1. Sr2MgMoO6 [P21/c], at 600 K: r2SCAN meta-GGA ω at 50% κ_ph accumulation 98 1/cm, ω at 90% κ_ph accumulation 386 1/cm
2. F6MgNi2 [#162], evaluated at temperature T = 600 K: r2SCAN+U ω at 50% κ_ph accumulation 97 1/cm, ω at 90% κ_ph accumulation 269 1/cm
3. As2Cu3K3 [#166], evaluated at temperature T = 300 K: r2SCAN meta-GGA ω at 50% κ_ph accumulation 30 1/cm, ω at 90% κ_ph accumulation 130 1/cm
4. MgO5Ti2 [#63], evaluated at temperature T = 600 K: r2SCAN meta-GGA ω at 50% κ_ph accumulation 102 1/cm, ω at 90% κ_ph accumulation 651 1/cm